First-principles data

formula, space group, case, method, result
Sc₃CoAl₃Sn₂(101̄0) surface, "P6̄2m, no. 189", 6.0 Å thick film, r²SCAN+rVV10, calculated VBM–CBM gap 0.0 eV
CeAgSi₂(001) surface, "Cmcm, no. 63", 4.1 Å thick film, PBEsol, surface energy per unit area 1.4 J/m^2
TiCoAgAl, "P4mm, no. 99", -, SOGGA, N(E) within ~0.2 eV of EF 0.924 states/eV per atom; Fermi velocity averaged over the Fermi surface 2.421 10⁵ m/s
W₃MoGeSi₇, "Imm2, no. 44", "zirconium dopant on a tungsten site (ZrW) (next to 1 Ge and 9 Si), site fraction 1/9", MACE-MPA-0 (machine-learned potential), substitution energy 0.1 eV
TiPtAu(110) surface, "I4mm, no. 107", 4.7 Å thick film, r²SCAN, surface energy per unit area 1.5 J/m^2
YTaN₂(010) surface, "Pnma, no. 62", 6.4 Å thick film, PBEsol, work function 3.4 eV
GaAlS₃, "R32, no. 155", "phosphorus dopant on a sulfur site (PS) (site 1 of 2), site fraction 1/24", revTPSS, total spin moment ms of the cell 1 μB; largest atomic spin magnetic moment 0.263 μB
Sr₃HfFeRuO₉, "P3m1, no. 156", -, LDA, net spin moment 0.3 μ_B/atom